First-principles data

When Co5CuIn6 [Cmmm] is calculated with DFT (PBEsol), the E_form is 0.10 eV per atom.
In experiments on ZrO2 (monoclinic, P21/c), the formation enthalpy is -258.5 kcal/mol (298 K). When anatase-type zirconium oxide is calculated with HSE06 hybrid DFT, the E_form is -3.64 eV per atom.
When GaScY2O6 [R-3] is calculated with DFT-LDA (remark: doubtful: it includes the strain energy of another functional's geometry), the E_form is -3.45 eV per atom.
Experimentally, BaTiO3 (P4mm) has a formation enthalpy of -1653 kJ/mol (298 K). When rhombohedral BaTiO3 [R3m] is calculated with DFT (PBEsol), the E_form is -3.23 eV per atom.
When GaAuClBr3 [P1] is calculated with DFT (PBEsol), the E_form is -0.70 eV per atom.
We ran r2SCAN meta-GGA on SbNiO3 [Pnma] (remark: not the ground state; doubtful: the cells may be in different spin or electronic states, so their differences needn't come from the stated change) and found that its E_form is -1.22 eV per atom.
We ran vdW-DF-cx on PtNb [R-3m] (remark: doubtful: it includes the strain energy of another functional's geometry) and found that its E_form is -0.36 eV per atom.
When V5RhAl2 [P-4m2] is calculated with DFT (PBEsol), the E_form is -0.34 eV per atom.